Calculated properties

compound & symmetry & theory & remark & result \\
\hline
yttrium scandium oxide (Y3ScO6) & #6 & r2SCAN meta-GGA & - & mass per unit volume 5.16 g/cm^3; signed distance to the hull of all other phases (positive above) 37 meV per atom; cohesive energy per atom 7.18 eV atom⁻¹ \\
gallium oxide (Ga2O3) & #9 & a fit to the RPA's screening (on r²SCAN's bands) & - & inverse screening length μ 1.33 Å⁻¹ \\
scandium indium telluride (ScInTe2) & #166 & r²SCAN+rVV10 & - & modulus of rigidity (G) 24 GPa; Young's modulus of elasticity 60 GPa \\
copper iridium oxide (CuIrO2) & #12 & r2SCAN meta-GGA & - & total magnetic moment per atom 0.03 μB/atom \\
Co8TeO10 & #119 & r²SCAN+U+rVV10 & - & calculated bandgap 1.53 eV \\
barium chromium telluride (BaCr2Te4) & #62 & r²SCAN+rVV10 & the magnetic order is undecided & largest local moment 3.21 μ_B; magnetisation μ0M 0.34 T; modulus of the electron spin polarization P(EF) 99 %; FM stabilisation energy against the most favourable competing order 0.0 meV per magnetic atom \\
Ca3N2 & I4/m & r2SCAN meta-GGA & the magnetic order is undecided & largest local moment 0.07 μ_B; magnetisation μ0M 0.02 T; modulus of the electron spin polarization P(EF) 37 % \\
Rb2SrTc2O5F2 & I4/mmm & r2SCAN meta-GGA & - & calculated bandgap 1.27 eV \\